With r2SCAN, we obtain for intermetallic HfZrMoPd [P4mm, No. 99] a ρ(300 K) of 20 μΩ-cm.
Calculations on the scandium yttrium aluminum oxide ScY2AlO6 [C2/m, No. 12] with r2SCAN yield an orientationally averaged effective hole mass (harmonic average) of 1.084 m₀.
Calculations on intermetallic TiMoPt6 [P4/mmm, No. 123] with PBEsol yield a transverse wave speed cT in a polycrystalline solid of 2.476 km s⁻¹ and an elastic-constant Debye temperature TD of 335.1 K.
Calculations on the cadmium platinum silicide Cd2Pt3Si [R-3m, No. 166] with LDA (remark: doubtful: it includes the strain energy of another functional's geometry) yield an E_form of -0.5 eV/atom.
With HSE06, we obtain for CdCu2GeS2Te2 [Fmm2, No. 42] an average volume per atom of 24 Å³ per atom.
Calculations on the lanthanum platinum telluride La2PtTe [R-3m, No. 166] with PBEsol yield a stiffness matrix element C13 of 50.76 GPa, a stiffness matrix element C33 of 111.4 GPa, a stiffness matrix element C44 of 27.45 GPa, a polycrystalline Poisson's ratio ν (Hill average) of 0.324, a longitudinal sound velocity vl (polycrystalline) of 3.466 km s⁻¹ and a transverse wave speed cT in a polycrystalline solid of 1.770 km s⁻¹.
With PBEsol, we obtain for the strontium calcium tin oxide SrCa2SnO [P4/mmm, No. 123] an average volume per atom of 23 Å³ per atom.
With RPA@r²SCAN, we obtain for the scandium tantalum carbide ScTaC2 [R3m, No. 160] (remark: doubtful: it includes the strain energy of another functional's geometry) an E_form of -0.4 eV/atom.
Calculations on Al4PAsSb2 [Cm] with LDA yield an orientationally averaged effective hole mass (harmonic average) of 0.221 m₀.
With Tersoff (force field), we obtain for 10H-CSi [P3m1, No. 156] (ε_[0001] = +1%, uniaxial) a strain energy of 1.692 meV/atom and a uniaxial stress σ (positive in tension) of 5.215 GPa.
Calculations on the lanthanum nickel silicide LaNi2Si2 [I4/mmm, No. 139] with LAK yield a DOS within ~0.2 eV of EF of 0.738 states/eV per atom.
Calculations on Cd2Hg4STe5 [P3m1, No. 156] (ε_[1-100] = +0.5%, uniaxial) with Stillinger-Weber (force field) yield a strain energy of 0.122 meV/atom and a uniaxial stress σ (positive in tension) of 0.247 GPa.
Calculations on Al6AsBN6 [R3m, No. 160] with HSE06 yield an average volume per atom of 11 Å³ per atom.
With r2SCAN, we obtain for the potassium platinum bromide K2PtBr4 [P4/mmm, No. 123] (same cell size and shape as K2PtCl4) an average nearest-neighbour interatomic distance of 2.664 Å and a Br-site bond distance averaged over the first neighbor shell of 2.438 Å.
With HSE06, we obtain for the indium tin lead antimonide In3Sn2PbSb3 [R3, No. 146] an E_form of 0.0 eV/atom.
With HSE06, we obtain for the lithium osmium fluoride LiOsF6 [R-3, No. 148] a max. atomic spin moment ms of 1.725 μ_B.
With PET-MAD-S 1.6 (machine-learned potential), we obtain for the niobium aluminum carbide NbAlC [P4/nmm, No. 129] an E_form of -0.4 eV/atom.
Calculations on Sc2NbZn [P4/mmm] (-3.6% biaxial strain in the (100) plane) with HSE06 yield a lowest zone-centre optic mode frequency (negative when imaginary) of 137.7 1/cm.
Calculations on CdInPSe [R3m] with r2SCAN (remark: without LO-TO splitting) yield a highest-frequency Γ mode without LO–TO splitting of 302 1/cm.
Calculations on intermetallic Zn5AuCu2 [I4/mmm, No. 139] (same cell size and shape as Pd5AuCu2) with PBEsol yield a c-axis ρe-ph at 300 K of 6.086 μΩ-cm.
With SOGGA, we obtain for Hg2Mg2S3Se [R3m, No. 160] an average volume per atom of 25 Å³ per atom.
With HSE06, we obtain for the barium strontium indium oxide BaSr2In4O9 [R32, No. 155] a computed bandgap energy of 3.0 eV.
In the lab, FeB (Pnma) shows a band gap of 0 eV (a metal, no gap). Calculations on the iron boride FeB [Cmcm, No. 63] with vdW-DF-C09 yield a computed bandgap energy of 0.0 eV.
Calculations on CaMnCr4Se8 [F-43m] (+1% uniaxial strain along [111], other dimensions held) with LDA yield a net magnetization of 1.2 μB per atom.
Calculations on L12 Rh3Ti with r2SCAN yield a ρ(300 K) of 12 μΩ-cm.
Experimentally, unstrained PbSe (rock-salt, Fm-3m) has a zone-centre TO phonon of 5.5 meV. Calculations on rock-salt PbSe [Fm-3m] (+1% biaxial strain in the (110) plane) with rev-vdW-DF2 (remark: without LO-TO splitting) yield a highest-frequency Γ mode without LO–TO splitting of 49 1/cm.
With r²SCAN+SOC, we obtain for H2K2Se [C2/c, No. 15] (remark: doubtful) an orientationally averaged effective hole mass (harmonic average) of 3.433 m₀.
Calculations on AsGa4P2Sb [I-4, No. 82] with GFN1-xTB (tight binding) yield an average volume per atom of 24 Å³ per atom.
Calculations on CoMn2Ni [P4/mmm] with PBEsol (remark: not the ground state) yield a bulk elastic modulus of 402 GPa.
Calculations on intermetallic SrZn2 [Imma, No. 74] (same cell size and shape as SrAl2) with PBEsol yield a λep of 0.613 and an electronic mean free path at T = 300 K of 3.966 nm.
With PBEsol, we obtain for the yttrium scandium indium sulfide YSc2In3S6 [C2/m, No. 12] an E_form of -1.4 eV/atom.
Calculations on intermetallic Cu5Bi [C2/m, No. 12] with r2SCAN (remark: without LO-TO splitting) yield a highest-frequency Γ mode without LO–TO splitting of 211 1/cm.